DFT results

[HSE06@PBE] Bi₂Te₂Se (R3m, no. 160), two-dimensional crystal, 1 layer (remark: doubtful): electron affinity = 4.0 eV
[PBE+D3(BJ)] ordered Cd₀.₅Zn₀.₅Se(112̄0) surface (P3m1, no. 156), 4.2 Å film: electron affinity = 3.6 eV
[DFT (PBEsol)] ilmenite CdSnO₃(112̄0) surface (R3̄, no. 148), 8.2 Å film: electron affinity = 5.7 eV
[DFT (PBE)] zinc-blende AlP (F-43m), (110) surface, 9.7 Å film: electron affinity = 4.7 eV
[HSE06@PBE] Sn2ZnO3 (C2/m), (100) surface, 8.9 Å film: electron affinity = 2.8 eV
[HSE06@PBE] SrMg2Bi2 (P-3m1), (11-20) surface, 7.3 Å film: electron affinity = 3.4 eV
[rev-vdW-DF2] GeBi₂Te₄ (R3̄m, no. 166), two-dimensional crystal, 1 layer: electron affinity = 4.4 eV
[vdW-DF] lonsdaleite (C) (P6₃/mmc, no. 194), (101̄0) face, 13.1 Å film, hydrogen-capped: electron affinity = 0.4 eV
[revTPSS] SnGeSe2, sheet: electron affinity = 3.3 eV
[DFT (PBEsol)] MgSiO3, (100) film, about 10 Å thick (on the ordered crystal's own axes), with Ti for the outermost Si: electron affinity = 3.8 eV
[HSE06@PBE] MgTe(101̄0) surface (P6₃mc, no. 186), 7.9 Å film: electron affinity = 3.3 eV
[r2SCAN meta-GGA] ordered Ba₀.₅Ca₀.₅Ga₂P₂(112̄0) surface (P3̄m1, no. 164), 3.9 Å film: electron affinity = 2.6 eV
[PBE+D3(BJ)] ordered In₀.₅Ga₀.₅Se (R3m, no. 160), two-dimensional crystal, 1 layer (remark: doubtful): electron affinity = 4.2 eV
[PBE+D4] ordered AlP₀.₄As₀.₆(112̄0) surface (R3m, no. 160), 8.0 Å film: electron affinity = 4.2 eV
[DFT (PBEsol)] SnGe3 (P3m1), (11-20) surface, 6.2 Å film, hydrogen-capped: electron affinity = 3.2 eV
[DFT (PBEsol)] cubic BaF₂(111) surface, 18.0 Å film: electron affinity = 1.1 eV
[r2SCAN meta-GGA] ordered Zr₀.₅Ti₀.₅O₂(100) surface (Pmma, no. 51), 5.8 Å film: electron affinity = 4.1 eV
[r2SCAN meta-GGA] PbWS₄(001) surface (I4₁/a, no. 88), 7.8 Å film: electron affinity = 5.1 eV
[HSE06@PBE] HfZrSn2S8 (Pm), sheet, 2 layers: electron affinity = 5.0 eV
[r²SCAN+rVV10] Ge₂SbBiS₅ (P3m1, no. 156), two-dimensional crystal, 1 layer (remark: doubtful): electron affinity = 5.0 eV
[DFT (PBE)] reidite (ZrSiO4) (I41/a), (001) surface, 10.5 Å film: electron affinity = 3.3 eV
[DFT-LDA] HfSnO₄(100) surface (Cmmm, no. 65), 13.4 Å film: electron affinity = 6.2 eV
[HSE06@PBE] ordered Sn₀.₂₅Si₀.₇₅(010) surface (Fmm2, no. 42), 14.5 Å film, hydrogen-capped: electron affinity = 3.6 eV
[RPBE] 4H-Ge(0001) surface (P6₃/mmc, no. 194), 6.7 Å film, hydrogen-capped: electron affinity = 3.7 eV
[DFT (PBEsol)] K₂Te(111) surface (Fm3̄m, no. 225), 4.8 Å film: electron affinity = 1.5 eV
[r2SCAN meta-GGA] ordered Hf₀.₅Zr₀.₅S₂ (P2/m, no. 10), two-dimensional crystal, 2 layers: electron affinity = 5.3 eV
[HSE06 hybrid DFT] Sn2STe (R-3m), (11-20) surface, 8.5 Å film: electron affinity = 3.7 eV
[DFT-LDA] marcasite-type OsP₂(010) surface (Pnnm, no. 58), 8.8 Å film: electron affinity = 5.4 eV
[DFT (PBE)] beta-NaFeO2-type ZnGeN₂(100) surface, 8.3 Å film: electron affinity = 4.4 eV
[HSE06 hybrid DFT] GeSb₂Te₄ (R3m, no. 160), two-dimensional crystal, 1 layer (remark: doubtful): electron affinity = 4.1 eV
[r2SCAN meta-GGA] ordered Al₀.₂₅In₀.₇₅Se, Sn_In center (site 2 of 3) in a sheet, 1 in 9 (remark: doubtful): electron affinity = 4.4 eV
[DFT-LDA] ordered Si₀.₅Ge₀.₅(112̄0) surface (P3m1, no. 156), 6.0 Å film, hydrogen-capped: electron affinity = 3.4 eV